tetragonal FeCaC (space group P4/nmm, tetragonal) | r2SCAN+rVV10 | monolayer thickness between outermost atomic centers 4.75 Å | strain ε of the layer when freed from the bulk -2.6 % | interlayer d-spacing of the bulk 8.04 Å | shortest distance between atoms in adjacent layers 4.12 Å
rhombohedral CuSrBaSi (space group R3m, rhombohedral) | r2SCAN+rVV10 | monolayer thickness between outermost atomic centers 4.09 Å | strain ε of the layer when freed from the bulk 1.3 % | interlayer d-spacing of the bulk 8.47 Å | shortest distance between atoms in adjacent layers 4.86 Å
KHICl (space group Pm) | r2SCAN+rVV10 | monolayer thickness between outermost atomic centers 3.09 Å | interlayer d-spacing of the bulk 6.41 Å | shortest distance between atoms in adjacent layers 2.28 Å
rhombohedral MgCaPBr (space group R-3m, rhombohedral) | r2SCAN+rVV10 | monolayer thickness between outermost atomic centers 10.07 Å | strain ε of the layer when freed from the bulk 0.0 % | interlayer d-spacing of the bulk 13.16 Å | shortest distance between atoms in adjacent layers 3.95 Å
tetragonal MoCu₂Se₄ (space group I-42m, tetragonal) | r2SCAN+rVV10 | monolayer thickness between outermost atomic centers 2.80 Å | strain ε of the layer when freed from the bulk 0.0 % | interlayer d-spacing of the bulk 5.37 Å | shortest distance between atoms in adjacent layers 3.75 Å
monoclinic VCr₂Te₆ (space group C2/m, monoclinic) | r2SCAN+rVV10 | monolayer thickness between outermost atomic centers 3.42 Å | interlayer d-spacing of the bulk 6.26 Å | shortest distance between atoms in adjacent layers 3.74 Å
CuAl2(SeO3)4 (space group P21/c) | r2SCAN+rVV10 | monolayer thickness between outermost atomic centers 5.43 Å | interlayer d-spacing of the bulk 7.51 Å | shortest distance between atoms in adjacent layers 2.95 Å
monoclinic TcNbS₄ (space group Pm, monoclinic) | r2SCAN+rVV10 | monolayer thickness between outermost atomic centers 3.17 Å | strain ε of the layer when freed from the bulk 0.0 % | interlayer d-spacing of the bulk 6.17 Å | shortest distance between atoms in adjacent layers 3.54 Å
monoclinic C₁₂H₁₀Mn₂N₄O₁₀ (space group P2₁/c, monoclinic) | r2SCAN+rVV10 | monolayer thickness between outermost atomic centers 8.15 Å | interlayer d-spacing of the bulk 6.29 Å | shortest distance between atoms in adjacent layers 1.78 Å
rhombohedral La₄S₃ (space group R-3m, rhombohedral) | r2SCAN+rVV10 | monolayer thickness between outermost atomic centers 10.10 Å | strain ε of the layer when freed from the bulk -0.3 % | interlayer d-spacing of the bulk 13.57 Å | shortest distance between atoms in adjacent layers 4.15 Å
monoclinic NbKOCl₄ (space group C2, monoclinic) | r2SCAN+rVV10 | monolayer thickness between outermost atomic centers 3.35 Å | interlayer d-spacing of the bulk 5.79 Å | shortest distance between atoms in adjacent layers 3.58 Å
orthorhombic ScOCl (space group Pmmn, orthorhombic) | r2SCAN+rVV10 | monolayer thickness between outermost atomic centers 5.50 Å | strain ε of the layer when freed from the bulk 0.0 % | interlayer d-spacing of the bulk 8.10 Å | shortest distance between atoms in adjacent layers 3.69 Å
In2S5 (space group C2/c) | r2SCAN+rVV10 | monolayer thickness between outermost atomic centers 14.60 Å | strain ε of the layer when freed from the bulk 0.0 % | interlayer d-spacing of the bulk 16.90 Å | shortest distance between atoms in adjacent layers 3.09 Å
NiV2Se6 (space group C2/m) | r2SCAN+rVV10 | monolayer thickness between outermost atomic centers 3.66 Å | interlayer d-spacing of the bulk 6.13 Å | shortest distance between atoms in adjacent layers 3.50 Å
Bi2ZnF12 (space group P-1) | r2SCAN+rVV10 | monolayer thickness between outermost atomic centers 7.66 Å | interlayer d-spacing of the bulk 8.19 Å | shortest distance between atoms in adjacent layers 2.75 Å
C7H3CdNO4 (space group P21/c) | r2SCAN+rVV10 | monolayer thickness between outermost atomic centers 10.53 Å | interlayer d-spacing of the bulk 9.87 Å | shortest distance between atoms in adjacent layers 2.00 Å
triclinic ZnAs₂F₁₂ (space group P-1, triclinic) | r2SCAN+rVV10 | monolayer thickness between outermost atomic centers 6.85 Å | interlayer d-spacing of the bulk 7.94 Å | shortest distance between atoms in adjacent layers 2.83 Å
MoSe2 (space group P63/mmc) | r2SCAN+rVV10 | monolayer thickness between outermost atomic centers 3.31 Å | strain ε of the layer when freed from the bulk -0.2 % | interlayer d-spacing of the bulk 6.61 Å | shortest distance between atoms in adjacent layers 3.81 Å
LaI2F (space group P63/mmc) | r2SCAN+rVV10 | monolayer thickness between outermost atomic centers 4.45 Å | strain ε of the layer when freed from the bulk 0.0 % | interlayer d-spacing of the bulk 7.85 Å | shortest distance between atoms in adjacent layers 4.20 Å
triclinic C₂₆H₂₂Ag₂F₁₄O₄S₂ (space group P-1, triclinic) | r2SCAN+rVV10 | monolayer thickness between outermost atomic centers 13.64 Å | interlayer d-spacing of the bulk 13.02 Å | shortest distance between atoms in adjacent layers 2.36 Å
TlH2SI (space group Pmma) | r2SCAN+rVV10 | monolayer thickness between outermost atomic centers 6.76 Å | interlayer d-spacing of the bulk 6.11 Å | shortest distance between atoms in adjacent layers 2.75 Å
rhombohedral MnCa₃Br₈ (space group R-3m, rhombohedral) | r2SCAN+U+rVV10 | monolayer thickness between outermost atomic centers 3.20 Å | strain ε of the layer when freed from the bulk -0.2 % | interlayer d-spacing of the bulk 6.27 Å | shortest distance between atoms in adjacent layers 3.88 Å
monoclinic TiPdSe₂ (space group C2/m, monoclinic) | r2SCAN+rVV10 | monolayer thickness between outermost atomic centers 5.92 Å | interlayer d-spacing of the bulk 7.55 Å | shortest distance between atoms in adjacent layers 3.63 Å
rhombohedral Al₂MgS₄ (space group R-3m, rhombohedral) | r2SCAN+rVV10 | monolayer thickness between outermost atomic centers 8.98 Å | strain ε of the layer when freed from the bulk 0.0 % | interlayer d-spacing of the bulk 12.21 Å | shortest distance between atoms in adjacent layers 3.88 Å